[r²SCAN] TiAg (space group #164), m/n superlattice, m = 2, n = 2: (ρλ)_c = 16.48 10⁻¹⁶ Ω m²
[r²SCAN] RuNi2Al3 (space group #164): (ρλ)_c = 10.20 10⁻¹⁶ Ω m²
[r²SCAN] Ag2Pd3Zn (space group #123): (ρλ)_c = 13.21 10⁻¹⁶ Ω m²
[r²SCAN] SrLaGa4 (space group #119), lattice parameters set to SrLaSi4 values: (ρλ)_c = 11.54 10⁻¹⁶ Ω m²
[r²SCAN] Y2HfAs3 (space group #164), lattice parameters set to Y2HfP3 values: (ρλ)_c = 38.97 10⁻¹⁶ Ω m²
[PBEsol] CaTiCu2Ge (space group I-4m2), on the lattice of CaTiIr2Ge: (ρλ)_c = 88.45 10⁻¹⁶ Ω m²
[r²SCAN] Sc2HfSnC (space group #123): (ρλ)_c = 14.88 10⁻¹⁶ Ω m²
[r²SCAN] V2Ni2GeSi (space group #99): (ρλ)_c = 7.063 10⁻¹⁶ Ω m²
[r²SCAN] CaPdAl (space group #129): (ρλ)_c = 33.95 10⁻¹⁶ Ω m²
[r²SCAN] ZrTaB4 (space group P6/mmm), 1 + 1 superlattice: (ρλ)_c = 9.877 10⁻¹⁶ Ω m²
[r²SCAN] CuAuSn (space group P4/nmm): (ρλ)_c = 10.36 10⁻¹⁶ Ω m²
[r²SCAN] Y2Al2Se (space group #166), lattice parameters set to Y2Ga2Se values: (ρλ)_c = 24.67 10⁻¹⁶ Ω m²
[PBEsol] La2Sn2Te (space group #166): (ρλ)_c = 66.01 10⁻¹⁶ Ω m²
[r²SCAN] Hf2GaSi3 (space group #166), lattice parameters set to Hf2GaAl3 values: (ρλ)_c = 13.77 10⁻¹⁶ Ω m²
[r²SCAN] Nb4TiMo (space group #164): (ρλ)_c = 6.215 10⁻¹⁶ Ω m²
[r²SCAN] CaLaAl2Si2 (space group #164): (ρλ)_c = 30.75 10⁻¹⁶ Ω m²
[PBEsol] Sc3Pd2Cu (space group #123): (ρλ)_c = 13.32 10⁻¹⁶ Ω m², ν (Hill average) = 0.319, longitudinal wave speed c_L in a polycrystal = 5.174 km s⁻¹, S-wave velocity of the polycrystalline material = 2.668 km s⁻¹, Θ_D (elastic) = 345.0 K
[r²SCAN] TaSb2 (space group #139): (ρλ)_c = 11.48 10⁻¹⁶ Ω m²
[PBEsol] ScPd2Zn2 (space group P-3m1): (ρλ)_c = 11.01 10⁻¹⁶ Ω m²
[r²SCAN] Rh2CuAl2 (space group P3m1): (ρλ)_c = 21.38 10⁻¹⁶ Ω m²
[r²SCAN] SrAlSi (space group #109) (remark: doubtful): (ρλ)_c = 23.28 10⁻¹⁶ Ω m²
[PBEsol] NbAuAl2 (space group #123), lattice parameters set to NbRhAl2 values: (ρλ)_c = 15.09 10⁻¹⁶ Ω m²
[r²SCAN] LuAu2In2 (space group #139), lattice parameters set to LaAu2In2 values: (ρλ)_c = 13.57 10⁻¹⁶ Ω m²
[PBEsol] SrAuPtSi2 (space group #119), lattice parameters set to SrAuCuSi2 values: (ρλ)_c = 13.37 10⁻¹⁶ Ω m²